| crystal | symmetry | theory | atomic volume [Å3/atom] |
|---|---|---|---|
| ordered Ga₀.₅Al₀.₅N | R3m, rhombohedral | PBEsol | 11 |